DFT results

## GaAlO3 (R32), neutral O vacancy (site 2 of 2), 40-atom cell
DFT-PBEsol results
mean outward shift of the defect site's first shell of neighbours: -0.026 Å
largest shift of a host atom: 0.118 Å

## matlockite-type BaFI, (100) surface, 9.2 Å film
HSE06@PBE results
computed smallest direct gap: 4.585 eV